Na3LiGa4Si8O24 (space group P2, No. 3) by r2SCAN => net spin moment 0.0 Bohr magnetons per atom